Calculated properties

formula & system & functional & remark & result \\
\hline
bare W(110) & reaction HfCpCl3 → C5H4Cl3Hf* + H* (by C-H scission; HfCpCl3 = trichloro(cyclopentadienyl)hafnium) at a full inhibitor layer of butanethiol (bound by BuSH → C4H9S* + ½ H2; 6.1 per nm²), less one molecule per cell,, 1.48 nm² cell, gas at 10 Pa & transition-state theory on rev-vdW-DF2//r2SCAN+rVV10 & not checked against measurements; assumes that the H is carried off; the inhibitors move aside, over an unknown barrier; the reference layer relaxed to a lower form; with estimated vibrations & log10 of the site-normalized net reaction rate in s⁻¹ at 150 °C, with competing channels neglected -14.2; log10 of the site-normalized net reaction rate in s⁻¹ at 250 °C, with competing channels neglected -11.9; log10 of the site-normalized net reaction rate in s⁻¹ at 350 °C, with competing channels neglected -10.2 \\
TiN(100) (clean surface) & reaction [C6H13BO2]* + Ru(tmm)(CO)3 → [C6H13BO2]Ru(tmm)(CO)2* + CO (Ru(tmm)(CO)3 = tricarbonyl(trimethylenemethane)ruthenium) at a full inhibitor layer of pinacolborane (bound by HBpin → HBpin*; 2.2 per nm²), lateral cell area 1.78 nm², under 10 Pa of gas & transition-state theory on r2SCAN+rVV10 & not checked against measurements; a structure isn't fully relaxed; from a constrained structure, not a true saddle; other bonds change too; the final products' energy is unknown; with estimated vibrations & log10 of the site-normalized net reaction rate in s⁻¹ at 150 °C, with competing channels neglected -43.4; log10 of the site-normalized net reaction rate in s⁻¹ at 250 °C, with competing channels neglected -35.6; log10 of the site-normalized net reaction rate in s⁻¹ at 350 °C, with competing channels neglected -30.2 \\
hydroxylated monoclinic HfO2(-111), with 2.3 terminal OH and 2.3 bridging OH per nm² & reaction O-H* + MoO2Cl2 → O-MoO2Cl* + HCl at a full inhibitor layer of (dimethylamino)trimethylsilane (bound by SiMe3(NMe2) + H* → SiC3H9* + C2H7N; 3.1 per nm²), less one molecule per cell,, 1.31 nm² cell, gas at 10 Pa & transition-state theory on r2SCAN+rVV10 & not checked against measurements; a lower path may exist; from a constrained structure, not a true saddle; the reference layer relaxed to a lower form; the top may be a constrained point on the way into the layer; with estimated vibrations & log10 of the site-normalized net reaction rate in s⁻¹ at 250 °C, with competing channels neglected -5.8; log10 of the site-normalized net reaction rate in s⁻¹ at 400 °C, with competing channels neglected -1.7; log10 of the site-normalized net reaction rate in s⁻¹ at 550 °C, with competing channels neglected -0.2 \\
bare Cu(111) & reaction Hf(MeCp)2Me2 → C14H19Hf* + H* (by C-H scission; Hf(MeCp)2Me2 = dimethylbis(methylcyclopentadienyl)hafnium) at a full inhibitor layer of butanethiol (bound by BuSH → C4H9S* + ½ H2; 6.1 per nm²), 1.48 nm² cell, gas at 10 Pa & transition-state theory on optB88-vdW//r2SCAN+rVV10 & not checked against measurements; a surface atom is drawn up, over an unknown barrier; from a constrained structure, not a true saddle; the final products' energy is unknown; with estimated vibrations & log10 of the site-normalized net reaction rate in s⁻¹ at 150 °C, with competing channels neglected -36.3; log10 of the site-normalized net reaction rate in s⁻¹ at 250 °C, with competing channels neglected -29.5; log10 of the site-normalized net reaction rate in s⁻¹ at 350 °C, with competing channels neglected -24.8 \\
0.25 ML O(hcp)/Ru(0001) in the (2×2) phase & reaction Ru(EtCp)2 → C14H17Ru* + H* (by C-H scission, on the surface's metal atoms; Ru(EtCp)2 = bis(ethylcyclopentadienyl)ruthenium) at a full inhibitor layer of (dimethylamino)trimethylsilane (bound by SiMe3(NMe2) → SiC3H9* + C2H6N*; 1.1 per nm²), lateral cell area 1.76 nm², under 10 Pa of gas & transition-state theory on rev-vdW-DF2//r2SCAN+rVV10 & not checked against measurements; assumes that the H is carried off; the inhibitors move aside, over an unknown barrier; with estimated vibrations & log10 of the site-normalized net reaction rate in s⁻¹ at 150 °C, with competing channels neglected -4.3; log10 of the site-normalized net reaction rate in s⁻¹ at 250 °C, with competing channels neglected -3.5; log10 of the site-normalized net reaction rate in s⁻¹ at 350 °C, with competing channels neglected -3.0 \\
α-cristobalite SiO$_2$(101) surface with a single-silanol density of 4.9 nm⁻² & reaction O-[C3H9Si]* + MoCl5 → O-MoCl4* + [C3H9Si]Cl at a full inhibitor layer of (dimethylamino)trimethylsilane (bound by SiMe3(NMe2) + H* → SiC3H9* + C2H7N; 2.5 per nm²), lateral cell area 1.63 nm², under 10 Pa of gas & transition-state theory on optB88-vdW//r2SCAN+rVV10 & not checked against measurements; a higher saddle may lie on the way; with estimated vibrations & log10 of the site-normalized net reaction rate in s⁻¹ at 250 °C, with competing channels neglected -26.4; log10 of the site-normalized net reaction rate in s⁻¹ at 400 °C, with competing channels neglected -20.9; log10 of the site-normalized net reaction rate in s⁻¹ at 550 °C, with competing channels neglected -17.5 \\